DFT results

r2SCAN meta-GGA run on LaMg2Y2 (space group #63) finished: volume per atom = 30.3 Å³ per atom
r2SCAN meta-GGA run on Ti2Co5AlB2 (space group P4/mbm) finished: volume per atom = 10.4 Å³ per atom
r2SCAN meta-GGA run on Cu3La6O16Sr2Ti (space group #65) finished: volume per atom = 13.6 Å³ per atom
r²SCAN+rVV10 run on Br5CuRb2 (space group #107) finished: volume per atom = 32.6 Å³ per atom
r2SCAN meta-GGA run on In5Sr6Zn (space group #65) finished: volume per atom = 32.8 Å³ per atom
r²SCAN+rVV10 run on Bi6NiPt (space group #12) finished: volume per atom = 28.4 Å³ per atom
r2SCAN meta-GGA run on Zr3Ag2Al7 (space group R-3m) finished: volume per atom = 17.4 Å³ per atom
r2SCAN meta-GGA run on YMg2PaS6 (space group R3) finished: volume per atom = 23.0 Å³ per atom